formula & space group & theory & remark & enthalpy of formation [eV/atom] \\
\hline
CeNiSi4 & Cmcm & PET-OMat-S (machine-learned potential) & - & -0.45 \\
KGeO$_{6}$I & P312 & TM & doubtful: it includes the strain energy of another functional's geometry & -1.24 \\
Ni$_{2}$Nb & Cmcm & MACE-MPA-0 (machine-learned potential) & - & -0.26 \\
InSn3Bi & P21/m & hybrid DFT (HSE06) & doubtful: it includes the strain energy of another functional's geometry & 0.13 \\
InAl$_{2}$Si$_{3}$C$_{3}$N$_{3}$ & P31m & hybrid DFT (HSE06) & - & -0.65 \\
SrBaGe$_{4}$Sb$_{4}$ & P2/m & SevenNet-0 (machine-learned potential) & - & -0.30 \\
Al$_{4}$Ni & I4/mmm & optB86b-vdW & doubtful: it includes the strain energy of another functional's geometry & -0.26 \\
Ga$_{3}$RhIr$_{2}$Mg$_{3}$ & P$\bar{6}$2m & MS1 & doubtful: it includes the strain energy of another functional's geometry & -0.49 \\